DFT results

Q: What does r²SCAN give for LuNbO4 (Cmmm, no. 65)?
A: The density is 7.156 g/cm³, the mean distance to the nearest neighbour is 2.016 Å, the lattice constant a is 6.844 Å, the lattice constant b is 7.025 Å, the lattice constant c is 3.204 Å and the mean distance from the Lu site to its 6 nearest neighbours is 2.201 Å.

Task: estimate the PBEsol result for Pt2Ge (Pnma, no. 62).
Answer: density 16.71 g/cm³, mean distance to the nearest neighbour 2.452 Å, lattice constant a 6.709 Å, lattice constant b 3.406 Å, lattice constant c 8.048 Å and mean distance from the Pt site to its 13 nearest neighbours 2.897 Å